HfZrO4 (Pc), Ga on Hf's site next to Ta on Hf's site, polar orthorhombic phase, Hf and Zr in alternate (001) planes, charge -1, spin 1/2, about C1 symmetry, nucleus: Hf with 7 O at 2.04 to 2.26 Å, 3.77 Å from the atom with the most spin / r²SCAN on HSE06 geometries / net spin on the atom (in its Voronoi cell) 0.006 electrons
α-cristobalite SiO2(101) surface with 4.9 single silanol groups/nm², reaction La-O-H* + SiH3(NiPr2) → La-O-SiH3* + HNiPr2 (next cycle's ligand exchange; following O-H* + LaCp3 → O-La(C5H5)2* + CpH and then O-La(C5H5)2* + H2O → O-La(C5H5)(OH)* + CpH and then O-La(C5H5)(OH)* + H2O → O-La(OH)2* + CpH; the grafted La is bonded to two O and two OH of the surface), 1.63 nm² cell / r²SCAN+rVV10 (remark: the reference surface relaxed to a lower form; the saddle may be that of another motion; the starting fragment isn't quite the equation's) / zero-point correction to the activation barrier (from an intermediate) 0.03 eV / zero-point correction to the transition-state energy (relative to the separated reactants) 0.02 eV
Cu (Fm-3m), Si-Ti pair (Si on Cu's site and Ti on Cu's site), 108-site supercell / DFT (r2SCAN) (remark: this method missed its lab check on indium's pairs in Cu and Ag) / binding energy (of the most stable configuration found, positive if they attract) 0.087 eV
surface reaction SiCl4* → SiCl3* + Cl* over IrSi(011), Si-terminated, axes b < a < c, with a preadsorbed Si density of 7.6 per nm², 1.57 nm² cell / harmonic transition-state theory on rev-vdW-DF2 (remark: this method missed its lab check on clean surfaces' barriers; the saddle is mainly another motion than the bond's breaking; may be too fast, as any rise to the separated fragments isn't counted) / log10 of the forward rate constant in s⁻¹ (200 °C) 8.1 / log10 of the forward rate constant in s⁻¹ (300 °C) 8.8 / log10 of the forward rate constant in s⁻¹ (400 °C) 9.3 / log10 of the reaction probability per collision from the gas (300 °C) -3.6
bromellite (beryllium oxide), interstitial nitrogen atom (N_i), charge -1, no free-carrier scattering, 1e20 defects/cm³, averaged over directions / r²SCAN + T-matrix and Boltzmann transport (remark: this method missed its lab check on dopants that give free carriers; the defect's scattering is probably a little low) / reduction of the lattice thermal conductivity at 300 K 56 % / added thermal resistivity at 300 K 3.6 m K/kW
Si(100)-(2×1):H (one H per dimer atom), reaction Si-H* + TaF5 → Si-TaF4* + HF (ligand exchange on a hydrogen-ended surface), 1.18 nm² cell / RPBE//r²SCAN+rVV10 (remark: not checked against measurements) / activation barrier (from the adsorbed state) 1.67 eV / transition-state energy (relative to the separated reactants) 1.95 eV / reverse barrier (from the adsorbed products) 0.39 eV / overall barrier (largest rise from any state to a later one, desorption included) 1.95 eV
Cl-passivated Si(001)-(2×1), reaction SiH4(g) + Cl* → H* + SiH3Cl(g) (exchange with a surface group; the two bonds swap partners) at a surface Ge atom next to Ge, 2.36 nm² cell / RPBE//r²SCAN+rVV10 (remark: not checked against measurements; a higher saddle may lie on the way; other bonds change too; the saddle covers only a later part of the step; the saddle covers only part of the step) / reverse barrier (from the adsorbed products) 1.38 eV
OH-functionalized 4H-SiC(0001) with one group per top-layer Si atom, band of the bend of OH bonded to Mo and Si (the higher in wavenumber of 2 such; one mode per cell) at the reacting site after the step O-H* + MoO2Cl2 → O-MoO2Cl* + HCl, 1.0 nm² cell / r²SCAN+rVV10 (remark: an idealized termination; the product may have lower forms) / harmonic wavenumber 1076 cm-1
diamond (110) (H-terminated apart from the reacting site), reaction C2H2(g) → C2H2* (addition to dangling bonds; one C atom bonds to each site) at two top atoms that face each other across a trough (bare C and bare C), 1.07 nm² cell / rev-vdW-DF2//r²SCAN+rVV10 (remark: not checked against measurements) / adsorption energy before reaction (negative if bound) -0.25 eV / reaction energy (from the separated reactants to the product) -4.72 eV
wurtzite AlN with Mg on 16.7% of the cation sites and Si on 16.7% of the cation sites, (0001) film at -3% biaxial strain, one quasi-random Al32Mg8Si8N48 cell, lowest unconstrained path found for polarization reversal in 48 formula units / DFT-PBEsol (remark: not checked against measurements) / switching barrier 88.0 meV per formula unit
wurtzite cadmium selenide (No. 186), bismuth substituting for selenium (BiSe), in the growth that favours it most, with chemical potentials relative to the elements of 0 eV for Bi and -1.45 eV for Se / r²SCAN+rVV10 with HSE06 band edges (remark: an unsure finite-size correction; not checked against measurements) / formation energy with Fermi level at valence band top (charge +5) 0.72 eV
gaseous Cr(CO)5(NH3), name: amminepentacarbonylchromium / PBE0-D3(BJ)//ωB97X-D3(BJ) (remark: not checked against measurements; the double hybrid and the other functionals disagree) / vertical ionization energy 7.55 eV / adiabatic ionization energy 7.27 eV
the reaction Ti(CH3)Cl3* → TiCl3* + CH3* on Al-terminated Al3Ti(110) / rev-vdW-DF2 (remark: the program warned about an electronic state) / Ti-C distance in the transition state (breaking bond) 3.61 Å / magnitude of the transition state's imaginary frequency (rigid slab) 67 cm-1 / net Bader charge on the adsorbate in the transition state -1.83 e / zero-point correction to the forward barrier -0.05 eV
bare Pt(111) surface, reaction WF6 → WF5* + F* (dissociative adsorption), 1.07 nm² cell / transition-state theory on r²SCAN+rVV10 (remark: this method missed its lab check on barriers; a higher saddle may lie on the way; its electronic state is in doubt) / log10 of the rate constant of crossing the barrier in s⁻¹ (from the adsorbed state, 300 °C) 3.8 / log10 of the rate constant of crossing the barrier in s⁻¹ (from the adsorbed state, 400 °C) 5.1
cubic lanthanum oxide, interstitial palladium atom (Pd_i) / r²SCAN with HSE06 band edges (remark: a lower state may be missing; the guest may have taken a host atom's site; less sure for a partly filled d or f shell; r2SCAN misplaces the host's 4f levels; a charge may not be stable; the host's gap may be too narrow) / transition level above valence band (-2/-3) 4.69 eV / transition level below conduction band (-2/-3) 0.23 eV
fluorine-terminated rutile SnO2(110) at 9.3 F nm⁻², reaction Sn* + 4 F* + CH3SH(g) → Sn vacancy + SnF3(SCH3)(g) + HF(g) at a top Sn atom (originally bonded to 5 O and 1 F), 1.29 nm² cell / HSE06-D3(BJ)//r²SCAN+rVV10 (remark: r2SCAN+rVV10 missed its lab check on which materials etch; sensitive to the slab's thickness) / overall reaction energy per atom removed 5.28 eV
structurally distorted (100)-oriented cubic TaN with a bare surface, O atom (bonded to C and Si, and to Ta of the surface; O-C 1.44 Å, O-Si 1.70 Å, O-surface Ta 2.23 Å) of intact adsorbed Si(OEt)4, coverage 0.65 per nm² / RPBE ΔSCF on r²SCAN+rVV10 geometries (remark: not checked against measurements; the thin slab distorts; the surface is metastable, as it has a lower form; the slab is probably too thin, so it may be 0.4 eV off; the hole is probably overscreened in this small cell) / core-level O 1s binding-energy shift (relative to O bonded to C and Si in gaseous Si(OEt)4, after adding the adsorbate-free surface's work function) -0.41 eV
pristine Ir(111), band of the antisymmetric C-H stretch of CH3 bonded to N (the 2nd highest in wavenumber of 3 such; 8 modes per cell) at the reacting site after the step Hf(NMe2)4 → Hf(NMe2)3* + NMe2*, 1.0 nm² cell / r²SCAN+rVV10 (remark: such values missed their lab check in r2SCAN+rVV10; the product may have lower forms) / harmonic wavenumber (intensity-weighted mean) 3009 cm-1 / anharmonic wavenumber (Morse estimate) 2873 cm-1 / harmonic wavenumber with D in place of H 2229 cm-1
gaseous Rh(dmae), name: (2-dimethylaminoethoxo)rhodium / binary-encounter-Bethe (BEB) theory on G0W0 levels//ωB97X-D3(BJ) (remark: not checked against measurements; a ground state's spin is unsure; spin-contaminated) / electron-impact ionization rate coefficient (Maxwellian electrons, kT = 2 eV) 2.5e-15 m³/s / electron-impact ionization rate coefficient (Maxwellian electrons, kT = 3 eV) 1.2e-14 m³/s / electron-impact ionization rate coefficient (Maxwellian electrons, kT = 5 eV) 5.2e-14 m³/s / electron-impact ionization rate coefficient (Maxwellian electrons, kT = 10 eV) 2.1e-13 m³/s
bare monoclinic-phase HfO2 (-111) substrate, O atom (bonded to C) of intact adsorbed CO, coverage 0.76 per nm² / r²SCAN ΔSCF on r²SCAN+rVV10 geometries (remark: its lab check passed, but had no case like this) / initial-state part of the O 1s shift (relative to the substrate's own line) 3.75 eV
the reaction Rh(MeCp)(chd)* → Rh(cyclo[CH2CHCHCHCHCH])(MeCp)* + H* on Rh(211) precovered with 7.9 O per nm², 1.78 nm² cell, chd: 1,3-cyclohexadiene / harmonic transition-state theory on optB88-vdW//rev-vdW-DF2 (remark: the same calculation in rev-vdW-DF2 missed its lab check on clean surfaces' barriers; the surface itself rearranges; the layer rearranges into a higher form than its reference, and a lower one may exist; may be too fast, as any rise to the separated fragments isn't counted) / log10 of the reaction probability per collision from the gas (300 °C, if the layer doesn't block it) -5.5
bare Ni(111), ordered monolayer of the thiol C6HF5S (R-SH → RS* + ½ H2, R = pentafluorophenyl), 2.75 molecules per nm², 1 per cell / rev-vdW-DF2 (remark: a lower structure may have been missed) / mean number of bonds to the surface 4 per molecule / bond length from the molecule's C to the surface's Ni 2.11 Å / mean bond length from the molecule's S to the surface's Ni 2.20 Å
amorphous In2O3 (a-In2O3), In atom (bonded to 6 O; 3.91 Å from the defect) at interstitial H (charge -1; as H on metal; nearest metals In at 2.0 Å, In at 2.1 Å, In at 2.4 Å, In at 2.8 Å and In at 3.3 Å) / LAK on r²SCAN geometries (remark: such values missed their lab check, which had only other elements; a learned potential made the glass; usually not the lowest form at this charge) / quadrupole coupling C_Q of ¹¹⁵In 189 MHz
CpH(ads) → Cp(ads) + H(ads) on Al-terminated NiAl(100) / harmonic transition-state theory on rev-vdW-DF2 (remark: this method missed its lab check on barriers) / log10 of the forward rate constant in s⁻¹ (200 °C) 2.8 / log10 of the forward rate constant in s⁻¹ (300 °C) 4.8 / log10 of the forward rate constant in s⁻¹ (400 °C) 6.2 / log10 of the backward rate constant in s⁻¹ (300 °C, per site at unit coverages) 2.0 / log10 of the reaction probability per collision from the gas (300 °C) 0.0